DFT results

double perovskite Cs2NaSbCl6 (space group Fm-3m), neutral Sb vacancy, 40-atom cell | DFT (PBEsol) (remark: doubtful: two programs disagree under PBEsol) | total spin moment per cell 1 Bohr magnetons
(010)-oriented KSnH surface (space group P21/m, monoclinic), film 13.7 angstroms in thickness | sX-LDA | E_vac − E_VBM 3.0 eV
Sc3As2Te (space group I4/mmm, tetragonal), neutral Sc self-interstitial (Sc(i)), 30 atoms/cell | DFT (LDA) | electronic DOS in a window of about ±0.4 eV centered on the Fermi energy 0.551 states/eV per atom
CdZn2SSe2 (space group Cm, monoclinic) | hybrid DFT (HSE06) | volume 24 Å3/atom
Mn6Al11Tl (space group C2/m, monoclinic), two dopants in close proximity | hybrid DFT (HSE06) (remark: not the ground state; doubtful: it includes the strain energy of another functional's geometry) | E(pair) − E(isolated defects) -0.285 eV
cubic perovskite rubidium calcium hydride, Y incorporated on the Ca sublattice (Y(Ca)), 25% Y substitution | WC | theoretical maximum gap around the Fermi energy 2.684 eV | theoretical energy separation between the highest filled and lowest empty states 0.000 eV
U2RuC2 (space group I4/mmm), (001) surface, 12.3 Å film | DFT (PBEsol) (remark: doubtful) | magnetic moment 0.3 μB per atom
1T-palladium ditelluride, I incorporated on the Te sublattice (I(Te)), 8.33% I substitution | r²SCAN+SOC | electronic DOS in a window of about ±0.4 eV centered on the Fermi energy 0.487 states/eV per atom
orthorhombic lanthanum scandate (space group Pnma, orthorhombic), Hf incorporated on the Sc sublattice (Hf(Sc)), 1/8 substitution | DFT (r2SCAN) (remark: doubtful) | energy of substitution 1.8 eV
VSn2Se6 (space group R-3, rhombohedral), sheet, 2-layer slab | r²SCAN+D3(BJ) | average nearest-neighbor distance 2.533 Å | thickness excluding van der Waals radii 8.954 Å | mean interlayer d-spacing 5.951 Å
(11-20)-oriented V2NAs surface (space group P63/mmc, hexagonal), film 7.6 angstroms in thickness | hybrid DFT (HSE06) (remark: doubtful: it includes the strain energy of another functional's geometry) | surface energy γ 1.4 J/m²
YRuZn2 (space group I4/mmm, tetragonal) | DFT (r2SCAN) | volume 17 Å3/atom
Bi3PS3 (space group P21/m, monoclinic) | DFT (PBEsol) | compression modulus 45 GPa
MnTe2 (space group Cmcm), Nb substituting for Mn, 1 in 8 | DFT (LDA) (remark: doubtful: it includes the strain energy of another functional's geometry) | energy of substitution -0.9 eV
Fe3B2 (space group P4/mbm, tetragonal), Co incorporated on the Fe sublattice (Co(Fe)) (4-fold site), 1/24 substitution | DFT (PBEsol) | electronic DOS in a window of about ±0.4 eV centered on the Fermi energy 0.794 states/eV per atom | electron spin polarization in an energy window around EF -20.22 % | total spin moment per cell 39.66 Bohr magnetons | maximum site-projected spin moment 1.889 Bohr magnetons
(100)-oriented Ba2HgAsBi surface (space group Cmc21, orthorhombic), film 9.6 angstroms in thickness | DFT (PBEsol) | average nearest-neighbor distance 2.933 Å | film thickness t from the outermost nuclear positions 7.417 Å | shortest interatomic distance 2.627 Å